DFT results

Compound & Space group & Case & Functional & Remark & Result \\
\hline
Al$_{4}$Fe$_{3}$Mn$_{2}$(10-10) surface & P-3m1, no. 164 & film thickness 10.6 Å & DFT (PBEsol) & - & average DOS within approximately ±0.2 eV of the Fermi level 0.865 states/eV per atom; spin polarization P close to the Fermi level -23.10 %; largest atomic spin magnetic moment 3.318 Bohr magnetons \\
NiSe$_{6}$V$_{2}$ & C2/m, no. 12 & - & r2SCAN+D3(BJ) & - & average DOS within approximately ±0.2 eV of the Fermi level 0.288 states/eV per atom \\
LaIrSbO & P4/nmm & - & DFT (PBEsol) & - & average DOS within approximately ±0.2 eV of the Fermi level 0.335 states/eV per atom \\
LaRhSb2 & P4/nmm & (100) surface, 13.1 Å film & rev-vdW-DF2 & - & average DOS within approximately ±0.2 eV of the Fermi level 0.650 states/eV per atom \\
Hf2Rh2Au & P4/mbm & (100) surface, 11.0 Å film & optB86b-vdW & doubtful & average DOS within approximately ±0.2 eV of the Fermi level 0.543 states/eV per atom \\
Co$_{2}$Ni$_{7}$ & P-31m, no. 162 & - & HSE12 & - & average DOS within approximately ±0.2 eV of the Fermi level 0.188 states/eV per atom; spin polarization P close to the Fermi level 9.82 %; largest atomic spin magnetic moment 2.091 Bohr magnetons \\
Ag$_{2}$LaZn$_{2}$ & I4/mmm, no. 139 & - & HSE12s & - & average DOS within approximately ±0.2 eV of the Fermi level 0.623 states/eV per atom \\
Ru4AuAl5 & P4/mmm & - & MS-B86bl & - & average DOS within approximately ±0.2 eV of the Fermi level 0.511 states/eV per atom \\
Hf$_{2}$PdSi$_{2}$(100) surface & Immm, no. 71 & film thickness 7.6 Å & DFT-LDA & - & average DOS within approximately ±0.2 eV of the Fermi level 0.793 states/eV per atom \\
Al$_{3}$Fe$_{2}$Mn & - & film, in (101) orientation,, ≈8-Å-thick layer, film plane {310} in the underlying cubic frame & optB86b-vdW & - & average DOS within approximately ±0.2 eV of the Fermi level 1.117 states/eV per atom; spin polarization P close to the Fermi level -31.22 %; largest atomic spin magnetic moment 2.627 Bohr magnetons \\
AlNbNi$_{2}$ & P6$_{3}$/mmc, no. 194 & - & v2-sregTM & - & average DOS within approximately ±0.2 eV of the Fermi level 0.598 states/eV per atom \\
GeSiTi(001) surface & P2/c, no. 13 & film thickness 8.4 Å & DFT (r2SCAN) & - & average DOS within approximately ±0.2 eV of the Fermi level 0.607 states/eV per atom \\
Zr4Al & I4/m & (001) surface, 6.4 Å film & DFT (r2SCAN) & - & average DOS within approximately ±0.2 eV of the Fermi level 1.074 states/eV per atom \\
Pt$_{2}$Sn$_{3}$ & R-3c, no. 167 & - & mBEEF & doubtful & average DOS within approximately ±0.2 eV of the Fermi level 0.327 states/eV per atom \\
Ni$_{4}$P$_{2}$Sr(001) surface & P4$_{2}$/mnm, no. 136 & film thickness 8.7 Å & DFT (r2SCAN) & - & average DOS within approximately ±0.2 eV of the Fermi level 0.852 states/eV per atom \\
AgCu$_{6}$(110) surface & Immm, no. 71 & film thickness 10.5 Å & DFT-LDA & - & average DOS within approximately ±0.2 eV of the Fermi level 0.326 states/eV per atom \\